At the PBE+D3 level, MgZnSn2O6 (space group #146) shows a volume of 11.9 Å³ per atom.